Simulation summary

- Tl2Cu2SeS3 [C2, #5]: r2SCAN meta-GGA Bader volume averaged over Tl sites 25.0 Å³, Bader volume averaged over Cu sites 14.4 Å³, Bader volume averaged over Se sites 29.2 Å³, Bader volume averaged over S sites 25.6 Å³
- RbTlWCl6 [P-31c, #163]: r2SCAN+U+rVV10 Bader volume averaged over Rb sites 29.5 Å³, Bader volume averaged over Tl sites 33.8 Å³, Bader volume averaged over W sites 13.0 Å³, Bader volume averaged over Cl sites 32.2 Å³
- LaInS2 [P63/mmc]: r2SCAN+rVV10 Bader volume averaged over La sites 21.2 Å³, Bader volume averaged over In sites 30.4 Å³, Bader volume averaged over S sites 31.3 Å³
- Na4AgCl5 [Immm, #71]: r2SCAN meta-GGA Bader volume averaged over Na sites 9.1 Å³, Bader volume averaged over Ag sites 19.9 Å³, Bader volume averaged over Cl sites 32.5 Å³
- Hf4NiZn [P4/mcc, #124]: r2SCAN meta-GGA Bader volume averaged over Hf sites 18.6 Å³, Bader volume averaged over Ni sites 17.8 Å³, Bader volume averaged over Zn sites 19.2 Å³
- KCrMo2O8 [P-3m1, #164]: r2SCAN+U Bader volume averaged over K sites 19.2 Å³, Bader volume averaged over Cr sites 7.5 Å³, Bader volume averaged over Mo sites 11.3 Å³, Bader volume averaged over O sites 17.4 Å³
- Pd31Si12 [P321, #150]: r2SCAN meta-GGA Bader volume averaged over Pd sites 15.6 Å³, Bader volume averaged over Si sites 10.7 Å³
- Cs2PdPt2S4 [Fmmm]: r2SCAN+rVV10 Bader volume averaged over Cs sites 35.6 Å³, Bader volume averaged over Pd sites 18.6 Å³, Bader volume averaged over Pt sites 21.2 Å³, Bader volume averaged over S sites 25.7 Å³
- Pr2(C2O4)(HPO3)2·4H2O [P-1, #2]: r2SCAN meta-GGA Bader volume averaged over Pr sites 16.7 Å³, Bader volume averaged over H sites 3.7 Å³, Bader volume averaged over C sites 5.1 Å³, Bader volume averaged over P sites 3.7 Å³, Bader volume averaged over O sites 17.5 Å³
- Sr2CaPd9 [R-3m, #166]: r2SCAN meta-GGA Bader volume averaged over Sr sites 17.4 Å³, Bader volume averaged over Ca sites 14.2 Å³, Bader volume averaged over Pd sites 19.9 Å³
- Ta6Mo5Sn [Immm]: r2SCAN meta-GGA Bader volume averaged over Ta sites 15.8 Å³, Bader volume averaged over Mo sites 18.0 Å³, Bader volume averaged over Sn sites 20.4 Å³
- Mg3Ni4P4 [Immm, #71]: r2SCAN meta-GGA Bader volume averaged over Mg sites 5.3 Å³, Bader volume averaged over Ni sites 12.4 Å³, Bader volume averaged over P sites 19.8 Å³
- Hf4GaSnN2 [P-6m2]: r2SCAN meta-GGA Bader volume averaged over Hf sites 14.0 Å³, Bader volume averaged over Ga sites 22.2 Å³, Bader volume averaged over Sn sites 25.6 Å³, Bader volume averaged over N sites 12.0 Å³
- SrAg5Zn7 [Imm2]: r2SCAN meta-GGA Bader volume averaged over Sr sites 18.9 Å³, Bader volume averaged over Ag sites 19.6 Å³, Bader volume averaged over Zn sites 16.3 Å³
- C14H28Li4O20 [P-1, #2]: r2SCAN+rVV10 Bader volume averaged over Li sites 3.2 Å³, Bader volume averaged over H sites 2.4 Å³, Bader volume averaged over C sites 8.3 Å³, Bader volume averaged over O sites 18.3 Å³
- BaIn2CrF8 [P-1, #2]: r2SCAN+U Bader volume averaged over Ba sites 23.6 Å³, Bader volume averaged over In sites 16.7 Å³, Bader volume averaged over Cr sites 13.4 Å³, Bader volume averaged over F sites 15.4 Å³
- Mg3TiO2(BO3)2 [Pmc2_1, #26]: r2SCAN meta-GGA Bader volume averaged over Mg sites 4.6 Å³, Bader volume averaged over Ti sites 7.1 Å³, Bader volume averaged over B sites 1.5 Å³, Bader volume averaged over O sites 13.9 Å³
- LaGdCu2O4 [P-3m1, #164]: r2SCAN meta-GGA Bader volume averaged over La sites 18.9 Å³, Bader volume averaged over Gd sites 15.7 Å³, Bader volume averaged over Cu sites 21.2 Å³, Bader volume averaged over O sites 14.9 Å³
- Ca8Pt2Sn [C2/m]: r2SCAN meta-GGA Bader volume averaged over Ca sites 18.5 Å³, Bader volume averaged over Pt sites 59.7 Å³, Bader volume averaged over Sn sites 67.8 Å³
- Sr2Sc2Sn2O [I4/mmm, #139]: r2SCAN meta-GGA Bader volume averaged over Sr sites 21.1 Å³, Bader volume averaged over Sc sites 12.1 Å³, Bader volume averaged over Sn sites 47.8 Å³, Bader volume averaged over O sites 14.9 Å³
- K2As2P [Fmmm, #69]: r2SCAN+rVV10 Bader volume averaged over K sites 22.4 Å³, Bader volume averaged over As sites 34.9 Å³, Bader volume averaged over P sites 34.9 Å³
- titanium(III) metaphosphate [Cc, #9]: r2SCAN+U Bader volume averaged over Ti sites 8.2 Å³, Bader volume averaged over P sites 2.8 Å³, Bader volume averaged over O sites 16.4 Å³
- CaAgVO4 [P2_1/m, #11]: r2SCAN meta-GGA Bader volume averaged over Ag sites 23.4 Å³, Bader volume averaged over Ca sites 13.0 Å³, Bader volume averaged over V sites 7.4 Å³, Bader volume averaged over O sites 16.6 Å³
- HfPtAu [P4/mmm]: r2SCAN meta-GGA Bader volume averaged over Hf sites 12.3 Å³, Bader volume averaged over Pt sites 20.5 Å³, Bader volume averaged over Au sites 20.2 Å³